Calculated properties

Co4PtNi in P6/mmm, at 6 GPa by DFT (r2SCAN) -> N(E) within ~0.2 eV of EF 0.738 states/eV per atom, spin polarization near EF -65.19 %, largest on-site spin moment 2.077 μB